Calculated properties

| Crystal | Symmetry | Theory | Bulk modulus [GPa] |
|---|---|---|---|
| wurtzite-stannite silver zinc tin sulfide | - | SevenNet-0 (machine-learned potential) | 50 |
| Ba2ZrNbO6 | Fm-3m | GGA-PBE | 159 |
| W3MoS8 | P-6m2 | rVV10 | 59 |
| LiBi | P4/mmm | GGA-PBEsol | 39 |